Compound & System & Functional & Remark & ΔΔE_ads vs. clean surface (positive = weaker binding) [eV] \\
\hline
Ru(CO)₄ adsorbed on Ru(0001) with a precoverage of 3.9 CO nm⁻² & in-plane cell area 1.02 nm² & optB88-vdW//rev-vdW-DF2 & the same calculation in rev-vdW-DF2 missed its lab check on clean surfaces; a ligand is bound by another atom than usual; an adsorbed state may be short-lived; it may split as it lands & 0.06 \\